formula & space group & system & theory & result & experiment \\
\hline
Co3BeSi4 & C2/m & - & r²SCAN & shear modulus 94 GPa; Young's modulus 243 GPa & - \\
Co2NiB (121) surface & Pnma & - & r²SCAN & work function 4.8 eV & - \\
As3Te2 & R-3m & - & optB86b-vdW & net magnetic moment 0.0 μB per atom & - \\
Cu3ZnMnS5 & R3m & - & r²SCAN & formation energy -0.6 eV per atom & - \\
Ca3CdO4 & R-3m & - & DD-r2SCANH with spin-orbit coupling & excess of the least direct gap over the band gap by DD-r2SCANH 0.15 eV & - \\
AgGa3Sb2Te2 & P-4m2 & temperature: 900, bands: hse06, doping: 19 & Boltzmann transport at a constant relaxation time (r2SCAN's bands fitted to HSE06's, with spin-orbit coupling) & Seebeck coefficient with 10¹⁹ holes per cm³ at 900 K from the bands alone 325 μV/K; conductivity mass with 10¹⁹ holes per cm³ at 900 K 0.53 mₑ; complexity factor with 10¹⁹ holes per cm³ at 900 K 1.4; peak power factor with holes at 900 K for 10 fs 26.5 μW/(cm K²); peak power factor with holes at 900 K for 10 fs along the best axis 40.8 μW/(cm K²); ratio of the best axis's peak power factor with holes at 900 K to the worst axis's at that doping 32.1 & - \\
AlN & Pmn21 & (010) surface & r²SCAN & surface energy 2.1 J/m² & - \\
Li2NiO2 & P-3m1 & - & r2SCAN+U & formation energy -1.7 eV per atom & - \\
Cd2ZnI6 & Ccce & - & r²SCAN & volume 42 Å³ per atom & - \\
Ba2AuP (211) surface & Fm-3m & - & r2SCAN+rVV10 & surface energy 0.7 J/m² & - \\
pyrochlore lanthanum hafnate & Fd-3m & - & HSE & computed band gap 6.0 eV & La2Hf2O7 (pyrochlore, Fd-3m): optical gap = 5.55 eV (film, indirect, annealed at 950 C, transmittance Tauc plot) \\
FeCo4Ir & P4/mmm & - & r2SCAN, Reuss's bound at 300 K & Reuss bulk modulus at 300 K by r2SCAN 207.3 GPa & - \\